- rhombohedral CrHf2Mn3 (space group No. 166), +1.5% axial strain in the [1-100] direction: LDA (remark: doubtful) density of states within about 0.2 eV of the Fermi energy 0.936 states/eV per atom, electron spin polarization in an energy window around EF 28.53 %, maximum site-projected spin moment 1.330 μ_B
- rhombohedral CuInO6Si2 (space group No. 155): HSE (remark: doubtful) theoretical VBM–CBM gap 1.47 eV
- rhombohedral AgAlAu2 (space group No. 166): GGA-PBEsol minimum optical phonon frequency ω_min at the Γ point (imaginary modes negative) 52.46 1/cm, phonon-limited basal-plane resistivity at 300 K 8.606 uOhm cm, phonon-limited electrical resistivity ρc at 300 K 7.672 uOhm cm, total EPC strength λ 0.277, electronic mean free path at T = 300 K 18.75 nm
- hexagonal GeMgSe2 (space group No. 186): r²SCAN (remark: doubtful: it includes the strain energy of another functional's geometry) E_f -0.69 eV per atom
- hexagonal PtTi3 (space group No. 194): r²SCAN E_f -0.53 eV per atom
- trigonal Bi5Ga4In2P (space group No. 156): SevenNet-l3i5+D3(BJ) (machine-learned potential) V/N 31.7 Å³ per atom
- rhombohedral Cd2MgSe5Sn2 (space group No. 160): optB86b-vdW (remark: doubtful: it includes the strain energy of another functional's geometry) E_f -0.63 eV per atom
- tetragonal V2W (space group No. 139): GGA-PBEsol V/N 13.8 Å³ per atom
- trigonal As2B3In3Sb4 (space group No. 156): r²SCAN (remark: without LO-TO splitting) top zone-centre optical mode 653 1/cm
- Ca2GaNbO6 (space group I4/m): r²SCAN minimum optical phonon frequency ω_min at the Γ point (imaginary modes negative) -127.1 1/cm
- triclinic Al4As5P3Sr6 (space group No. 1): r²SCAN static relative permittivity 15.3
- triclinic AlBr6Rb (space group No. 1): r²SCAN (remark: doubtful) effective mass of electrons 2.15 m0
- MoTa4NbC6 (space group P3m1): rMS-RPBEl theoretical VBM–CBM gap 0.00 eV
- tetragonal AgCuSe4SiZn (space group No. 82): GGA-PBEsol bulk elastic modulus 68 GPa
- tetragonal Ir2NiTa (space group No. 123): LDA (VWN) density of states within about 0.2 eV of the Fermi energy 0.787 states/eV per atom, average vF 2.975 10⁵ m/s
- rhombohedral GeHfO3 (space group No. 160): PET-OMAD-S+D3(BJ) (machine-learned potential) V/N 13.6 Å³ per atom